Methoxo(methyl)bis(methylcyclopentadienyl)hafnium adsorbed on a full inhibitor layer of butanethiol (bound by BuSH → C4H9S* + ½ H2; 6.1 per nm²), less one molecule per cell, on bare W(110) (1.48 nm² cell) was studied in optB88-vdW//r2SCAN+rVV10 (remark: not checked against measurements; the reference layer relaxed to a lower form), where its molecular adsorption energy, E(surface + molecule) − E(surface) − E(molecule) equals -0.97 eV.

Within HSE06-D3(BJ)//r2SCAN+rVV10, HfCl4 adsorbed on a full inhibitor layer of octylphosphonic acid (bound by OctPO3H2 + OH* → PC8H18O3* + H2O; 4.1 per nm²), less one molecule per cell, on amorphous SiO₂ with 4.1 OH per 100 Å² of surface (1.45 nm² supercell) (remark: not checked against measurements; it binds more strongly between the inhibitors; one patch of a glass that a learned potential made; the reference layer relaxed to a lower form; the slab has a lower form) is found to have a molecular adsorption energy, E(surface + molecule) − E(surface) − E(molecule) of -0.75 eV.

Tricarbonyl(trimethylenemethane)ruthenium adsorbed on a full inhibitor layer of methanesulfonic acid (bound by MeSO3H → CH3SO3* + ½ H2; 5.6 per nm²), less one molecule per cell, on TiN(100) (clean surface) (1.78 nm² supercell) was studied in r2SCAN+rVV10 (remark: not checked against measurements; its electronic state is in doubt), where its molecular adsorption energy, E(surface + molecule) − E(surface) − E(molecule) equals -0.82 eV.

Within rev-vdW-DF2//r2SCAN+rVV10, tetrakis(dimethylamido)hafnium adsorbed on aminated (001) surface of monoclinic HfO₂ with bridging NH₂ and OH densities of 3.8 and 3.8 nm⁻², respectively (1.06 nm² supercell) (remark: not checked against measurements; crowded by its periodic images; the slab has a lower form) is found to have a molecular adsorption energy, E(surface + molecule) − E(surface) − E(molecule) of -0.96 eV.

Within r2SCAN+rVV10, bis(cyclopentadienyl)nickel adsorbed on a full inhibitor layer of aniline (bound by aniline → C6H6N* + ½ H2; 5.4 per nm²) on clean (111) facet of Cu (1.48 nm² supercell) (remark: not checked against measurements) is found to have a molecular adsorption energy, E(surface + molecule) − E(surface) − E(molecule) of -0.41 eV.

Tricarbonyl(trimethylenemethane)ruthenium adsorbed on a full inhibitor layer of 1,2-ethanedithiol (bound by ethanedithiol → C2H5S2* + ½ H2; 3.2 per nm²), less one molecule per cell, on clean (0001) facet of Ru (1.57 nm² supercell) was studied in optB88-vdW//r2SCAN+rVV10 (remark: not checked against measurements; the inhibitors move aside, over an unknown barrier), where its molecular adsorption energy, E(surface + molecule) − E(surface) − E(molecule) equals -2.42 eV.

MoO2Cl2 adsorbed on a full inhibitor layer of (dimethylamino)dimethyl(3,3,3-trifluoropropyl)silane (bound by SiMe2(C2H4CF3)(NMe2) → SiC7H15NF3* + ½ H2; 2.0 per nm²), less one molecule per cell, on clean (110) facet of Mo (1.54 nm² supercell) was studied in r2SCAN+rVV10 (remark: not checked against measurements), where its molecular adsorption energy, E(surface + molecule) − E(surface) − E(molecule) equals -5.57 eV.